DFT results

formula, space group, case, theory, remark, result
Rb2K2OBr2, #139, -, revTPSS, -, computed bandgap 1.26 eV
WTlOBr4, C2/m, +0.8% biaxial strain in the (100) plane, r²SCAN, -, computed bandgap 0.00 eV
B2 AuMg, Pm-3m, +2.25% biaxial strain in the (001) plane, HSE12+SOC, "doubtful: the k-mesh, or the interpolation on it, may be too coarse", E(ε) − E(0) 6.529 meV per atom; average in-plane stress (tensile positive) 2.912 GPa
CrMo2Pd6Zn3, #65, -, HSE, not the ground state, computed bandgap 0.00 eV
monoclinic NO2, P21/c, at 2 GPa, DD-RSH-CAM, -, computed min. direct gap 6.870 eV
TiNb3Al4, #6, -, rSCAN, -, computed bandgap 0.00 eV
V2Ni2PtPd, #25, -1.5% biaxial strain parallel to (100), r2SCAN+SOC, -, computed bandgap 0.00 eV
MgAgF3, #148, -, r²SCAN, -, lowest zone-center optical phonon frequency (negative if imaginary) 76.24 cm-1; mean high-frequency relative permittivity 2.419; long-wavelength refractive index n_∞ averaged over polarisation directions 1.555; signed birefringence (n_ε − n_ω) -0.005
YAsV2O8, #119, -, r2SCAN+D3(BJ)-ATM, without LO-TO splitting, highest phonon wavenumber at q = 0 (without LO–TO splitting) 938 cm-1
AgIn4AlSe8, #111, -, r²SCAN, -, computed bandgap 0.81 eV
Pt2AgGa2, #164, constrained to the Pt2ZnGa2 lattice, GGA-PBEsol, -, density of states within about 0.2 eV of the Fermi energy 0.321 states/eV per atom
CoNiAg, #107, -, GGA-PBEsol, -, density of states within about 0.2 eV of the Fermi energy 0.917 states/eV per atom; ⟨v_F⟩ 2.860 10⁵ m/s; spin polarization ratio near the Fermi energy -66.72 %; Voigt–Reuss–Hill shear modulus 71.22 GPa; Young's modulus (Voigt–Reuss–Hill average) 187.9 GPa; largest on-site spin moment 1.748 Bohr magnetons